DFT results

## Al₆CON₄ [P2₁, no. 4], (101̄) surface plane
G₀W₀@r2SCAN, with the vacuum from r2SCAN results
ionisation energy of the most stable surface (G₀W₀): 6.84 eV
electron affinity χ of the lowest-energy surface from G_0W_0: 1.26 eV

## Sc13Ge16 [Cmmm]
DFT (r2SCAN) results
ΔH_f: -0.76 eV/atom

## MoCrB₂ [I4₁md, no. 109], (112) surface plane, without spin polarization
DFT-LDA results
E_surf: 3.22 J m⁻²

## ordered In₀.₈Al₀.₂As [I4̄, no. 82]
DFT (r2SCAN) results
r2SCAN electronic dielectric constant: 11.52

## HoErOsB₆ [Pbam, no. 55], (041) surface plane
DFT-LDA results
vacuum work function: 4.19 eV

## SnTaN₂ [P6₃/mmc, no. 194]
DFT (r2SCAN) results
bulk modulus: 174 GPa

## Mg₂Zn₇InSbTeO₁₆ [C222₁, no. 20]
hybrid DFT (HSE06) results
ΔH_f: -1.66 eV/atom

## Co₆Pt₁₈BP₃ [Pmmm, no. 47]
DFT (r2SCAN) results
site magnetic moment (max.): 2.42 μB
μ_0M: 0.49 T
magnitude of the spin polarisation P at the Fermi energy: 33 %
energy by which FM order is favored over the best competing order: 17 meV per magnetic atom

## Zr₄PbC₃ [P6₃/mmc, no. 194]
DFT (r2SCAN) results
modulus of elasticity in shear: 109 GPa
E-modulus: 268 GPa

## TiVSb₄ [P4/mcc, no. 124], without spin polarization
DFT (r2SCAN) results
D_calc: 7.75 g/cc
cohesive energy: 3.46 eV/atom
DOS at E_F: 0.661 per eV per atom

## bismuth sesquioxide [P4₂/n, no. 86]
an optimally tuned hybrid (PBE-based) results
tuned short-range exact-exchange admixture: 18.4 %
second central moment of the Wannier function used in the tuning procedure: 1.44 Å²

## Co5Ga4Ge [R-3m], (11-20) surface
PET-MAD, on structures that it relaxed and DFT didn't results
remark: on (11−20), with the saddle 0.30 eV below the gas
energy barrier for dissociating gaseous H₂ on the surface from a machine learning force field (MLFF), with structures optimised by the same model: 0.00 eV

## MnFe₅Si₄ [R3̄m, no. 166]
DFT (r2SCAN) results
remark: the magnetic order is undecided
site magnetic moment (max.): 2.85 μB
μ_0M: 0.40 T
magnitude of the spin polarisation P at the Fermi energy: 41 %
energy by which FM order is favored over the best competing order: 3 meV per magnetic atom

## Ni₄Ga₂Ge₅ [R3̄m, no. 166]
DFT (r2SCAN) results
E_compound − E_competing phases: 81 meV per atom
cohesive energy: 4.13 eV/atom
DOS at E_F: 0.36 per eV per atom

## WC-type osmium monoboride, (101̄0) surface plane
DFT (r2SCAN) results
E_surf: 3.16 J m⁻²

## ordered Mg₀.₇₅Cd₀.₂₅CuP [Pm, no. 6]
HSEsol results
calculated band gap E_g: 0.13 eV